According to MACE-MPA-0 (machine-learned potential), Ir<sub>4</sub>Pt<sub>6</sub>Ni<sub>2</sub>CuAu<sub>3</sub> [#1] (remark: without LO-TO splitting) has a maximum zone-center phonon frequency (no LO-TO splitting) of 193 cm⁻¹.
At the EAM (force field) level, Pd2AgCu3 [Fddd] (remark: without LO-TO splitting) shows a maximum zone-center phonon frequency (no LO-TO splitting) of 223 cm⁻¹.
At the SG4 level, K3AuS2 [R32] (remark: without LO-TO splitting) shows a maximum zone-center phonon frequency (no LO-TO splitting) of 348 cm⁻¹.
At the PET-OMat-S (machine-learned potential) level, Co2AgCu3 [P4/mmm] (remark: without LO-TO splitting) shows a maximum zone-center phonon frequency (no LO-TO splitting) of 257 cm⁻¹.